Computed values

amorphous InGaZnO4, Ga atom (neighbours O at 1.80, 1.85 and 1.90 Å; H at 1.60 Å; nearest metal In at 2.95 Å; 1.6 Å from the defect) at an O vacancy holding one H (charge -1; as H on metal; the missing O was bonded to 2 In and 1 Ga; nearest metals Ga at 2.1 Å, Ga at 2.3 Å, In at 2.6 Å, In at 2.8 Å and In at 3.5 Å) | LAK on r2SCAN geometries (remark: such values missed their lab check; a learned potential made the glass; it may ionize in a larger cell; metals trap two of the electrons, and in HSE06 such forms are almost never as stable as charge +1) | quadrupole coupling C_Q of ⁷¹Ga: 21.8 MHz | field-gradient asymmetry η: 0.82
amorphous In-Ga-Zn-O (In:Ga:Zn = 1:1:2), Ga atom (bonded to 4 O at 1.82 to 1.86 Å), undefected host, quenched structure no. 5 | r2SCAN meta-GGA (remark: such values missed their lab check; a learned potential made the glass) | quadrupole coupling C_Q of ⁷¹Ga: 10.3 MHz | field-gradient asymmetry η: 0.82
amorphous In-Ga-Zn-O (In:Ga:Zn = 1:3:2), Ga atom (with a share of the trapped electrons; neighbours O at 1.92, 1.93 and 1.99 Å; nearest metal Zn at 2.52 Å; 1.44 Å from the defect) at an O vacancy (charge 0; the missing O was bonded to 1 In, 1 Ga and 1 Zn; nearest metals Ga at 1.4 Å, Zn at 1.6 Å, In at 2.4 Å, Ga at 3.1 Å and In at 3.4 Å) | r2SCAN meta-GGA (remark: such values missed their lab check; a learned potential made the glass; the sign means little, as η is near 1) | quadrupole coupling C_Q of ⁷¹Ga: -15.6 MHz | field-gradient asymmetry η: 0.92
amorphous In-Ga-Zn-O (In:Ga:Zn = 2:1:1), Ga atom (with a share of the trapped electrons; neighbours O at 1.88, 1.92 and 1.98 Å; nearest metal In at 2.69 Å; 1.51 Å from the defect) at an O vacancy (charge 0; the missing O was bonded to 1 In, 1 Ga and 1 Zn; nearest metals Ga at 1.5 Å, In at 1.9 Å, Zn at 2.5 Å, Ga at 3.4 Å and Zn at 3.5 Å) | r2SCAN meta-GGA (remark: such values missed their lab check; a learned potential made the glass) | quadrupole coupling C_Q of ⁷¹Ga: -20.6 MHz | field-gradient asymmetry η: 0.88